First-principles data

BaWFeP2(1 0 0) (#119), slab thickness = 5.8 Å; GGA-PBEsol; specific surface energy 1.60 J/m2
CaPd4P2(0 0 1) (#136), slab thickness = 9.2 Å; rev-vdW-DF2 (remark: doubtful: it includes the strain energy of another functional's geometry); specific surface energy 1.44 J/m2
Mg2Y3In (P4/mmm), (110) surface, 5.3 Å film; r²SCAN; specific surface energy 1.06 J/m2
Pt2GeSi2(1 0 0) (#11), slab thickness = 11.9 Å; GGA-PBEsol; specific surface energy 1.08 J/m2
Ru4RhPt3 (P4mm), (110) surface, 9.5 Å film; r²SCAN; specific surface energy 2.74 J/m2
PbSnTe2(11-20) (#166), slab thickness = 6.7 Å; GGA-PBEsol; specific surface energy 0.49 J/m2
LaUAs2 (P4/mmm), (110) surface, 5.9 Å film; r²SCAN (remark: doubtful: it includes the strain energy of another functional's geometry); specific surface energy 0.61 J/m2
YZn2Ge2(0 0 1) (#63), slab thickness = 7.9 Å; r²SCAN; specific surface energy 1.04 J/m2